Ga on Al's site near the interface of Al2O3 on GaN(0001), 1.1 Å into the amorphous Al2O3 from interface 2, the N face, (000-1), of GaN against Al2O3, at a site bonded to 1 N + 4 O / HISS (remark: one site in one model; shallow levels aren't counted) / stable charge state q at E_F = E_V (GaN): 1 e / stable charge state at the CBM of GaN: 0.00 e
H interstitial near where SiO2 meets the (1-100) face of GaN, depth of 0.9 Å in amorphous SiO2 from interface 2, 1 O neighbor(s) in charge state +1, 1 Si neighbor(s) in charge state -1 / HISS (remark: one site in one model; shallow levels aren't counted; its depth differs with its charge) / stable charge state q at E_F = E_V (GaN): 1 e / stable charge state at the CBM of GaN: -1 e
SH-treated Ga dangling bond (N3 back-bonded) near the Si3N4/GaN interface on the polar faces, 0.6 Å deep in GaN, interface 1, Ga-face (0001) GaN/Si3N4 / r2SCAN (remark: one site in one model; shallow levels aren't counted; a lower structure may be missing; the passivant also bonds to other atoms; a nearby site is lower; a lower state of another sort isn't counted; the defect moves or rebonds away from this site; the carrier is trapped on other atoms nearby; its depth differs with its charge) / stable charge state q at E_F = E_V (GaN): 1 e / stable charge state at the CBM of GaN: 0.00 e
O on N's site with added H near the interface of Al2SiO5 on GaN(0001), 4.1 Å deep in GaN, interface 1, Ga-face (0001) GaN/Al2SiO5 / r2SCAN (remark: one site in one model; shallow levels aren't counted; its depth differs with its charge) / stable charge state q at E_F = E_V (GaN): 2 e / stable charge state at the CBM of GaN: 0.00 e